DFT results

transition-state theory on rev-vdW-DF2//r²SCAN+rVV10 predicts that the reaction Ru(tmm)(CO)3 → Ru(tmm)(CO)2* + CO* (Ru(tmm)(CO)3 = tricarbonyl(trimethylenemethane)ruthenium) at a full inhibitor layer of butylphosphonic acid (bound by BuPO3H2 → PC4H10O3* + H*; 3.8 per nm²), less one molecule per cell, on pristine C54-TiSi₂(001) (1.57 nm² cell, gas at 10 Pa) (remark: not checked against measurements; a surface atom is drawn up, over an unknown barrier; from a constrained structure, not a true saddle; the product can fall back, so it assumes a further step that takes 1 s; the slab has a lower form; with estimated vibrations) has a log10 of the net rate per site in s⁻¹ at 150 °C, ignoring competing reactions of -19.8, a log10 of the net rate per site in s⁻¹ at 250 °C, ignoring competing reactions of -18.9 and a log10 of the net rate per site in s⁻¹ at 350 °C, ignoring competing reactions of -18.3.
PBEsol gives wurtzite AlN with Ca on 16.7% of the cation sites and Ti on 16.7% of the cation sites ((0001) film at 0% biaxial strain, one quasi-random Al32Ca8Ti8N48 cell) (remark: not checked against measurements) a cell parameter a of 3.255 Å and a c-axis length of 5.090 Å.